Simulation summary

* Co₈Mn (space group I4/mmm, No. 139): DFT-PBEsol elastic constant C13 155.3 GPa, elastic constant C33 263.5 GPa, elastic constant C44 143.8 GPa, largest spin moment on one atom 2.707 μB, Poisson's ratio (Hill average) 0.281, longitudinal speed of sound in a polycrystal 5.942 km/s
* SrHOBr (space group P6₃mc, No. 186): DFT-PBEsol elastic constant C13 20.18 GPa, elastic constant C33 62.55 GPa, elastic constant C44 10.02 GPa, Poisson's ratio (Hill average) 0.323, longitudinal speed of sound in a polycrystal 3.800 km/s, transverse speed of sound in a polycrystal 1.942 km/s